According to DFT-LDA, Cd2Be2S3Se (R3m) (-1.5% uniaxial strain along [1-100], other dimensions held) has a calculated min. direct gap of 1.405 eV.